Q: What does WC give for Zr2BC (R-3m)?
A: The D(E) averaged from about 0.2 eV below to about 0.2 eV above EF is 0.430 states/eV per atom and the average vF is 5.500 10⁵ m/s.

Q: What does DFT (PBE) give for In₃Ga₂Sb₅ (C2) (remark: doubtful: it includes the strain energy of another functional's geometry)?
A: The ΔHf is -0.14 eV/atom.

Task: estimate the PET-MAD-S 1.6 (machine-learned potential) result for a (112̄0)-oriented surface of Si₂CGe (R3m) (5.3 Å thick film).
Answer: surface energy σ 1.35 J/m^2

Q: What does r2SCAN+D3(BJ)-ATM give for H16As3PF4 (Cm)?
A: The effective mass of electrons is 0.60 mₑ.

Task: estimate the DFT (PBEsol) result for a (111)-oriented surface of β-cobalt metal (4.0 Å thick film).
Answer: mean NN distance 2.359 Å, slab thickness d between the centres of the outermost atoms 1.888 Å and shortest interatomic distance 2.359 Å

Q: What does DFT-LDA give for an ultrathin sheet of Ga₆Te₃SeS₂ (remark: doubtful)?
A: The electron affinity is 3.94 eV.

Q: What does SevenNet-l3i5 (machine-learned potential) give for Si₆SnGe₅ (P31m)?
A: The average volume per atom is 22.8 Å³/atom.

Q: What does DFT-LDA give for nickel (Ni)?
A: The total magnetic moment per atom is 0.61 μB/atom.
When it is measured, the saturation moment per atom is 0.6 μB (bulk value).

Q: What does rev-vdW-DF2 give for the (110) surface of TaNbC2 (P4/mmm) (8.9 Å film)?
A: The theoretical electronic band gap is 0.00 eV.

Task: estimate the RPBE result for AlIn₃N₄ (P6₃mc).
Answer: theoretical electronic band gap 0.79 eV

Q: What does r2SCAN meta-GGA give for an In_Al center (next to 12 Al) in CuAl₃ (P4/mmm) (sublattice concentration 1/24)?
A: The lattice parameter along the a axis is 2.793 Å, the lattice parameter c is 7.626 Å, the ⟨dNN⟩ (dopant site, 12-fold coordination) is 2.922 Å and the volume change per atom is 2.003 %.

Q: What does DFT (PBEsol) give for a (111)-oriented film of nickel disilicide (NiSi₂) (~9 Å thick)?
A: The lattice parameter along the a axis is 3.812 Å, the mean NN distance is 2.305 Å and the thickness between the outermost atoms is 7.513 Å.

Task: estimate the MACE-MPA-0 (machine-learned potential) result for B₂PN (Cm).
Answer: Voigt–Reuss–Hill shear modulus 93.49 GPa, Hill Young's modulus EH 238.3 GPa, frequency of the highest optical mode at Γ in the computed cell 653.9 cm⁻¹, energy relative to the composition-weighted average of BN and BP in their P63mc forms 538.8 meV atom⁻¹, νH 0.274 and Vickers hardness HV from an empirical formula 14.12 GPa

Task: estimate the HSE06@PBE result for a N_O center (site 1 of 2) in SnSiO₄ (C222₁) (sublattice concentration 1/16) (remark: doubtful).
Answer: theoretical maximum bandgap in the neighbourhood of the Fermi energy 3.121 eV

Q: What does SevenNet-0 (machine-learned potential) give for In₅P₄As (Imm2)?
A: The Debye temperature derived from elastic moduli is 263.1 K.

Task: estimate the DFT (PBE) result for an ultrathin sheet of germanium carbide (GeC).
Answer: average in-plane Young's modulus of the sheet 141.7 N/m